Calculated properties

Q: What does ωB97X-D3(BJ) give for the gas-phase oxidative addition IrCp + CH3OH → IrH(CH3O)Cp?
A: The activation entropy ΔS‡ at 298 K and 1 bar (triplet pathway, relative to isolated reactants) is -169.2 J/(mol K) and the ZPE correction to ΔH‡ (triplet surface, relative to separated reactants) is -6.4 kJ mol⁻¹.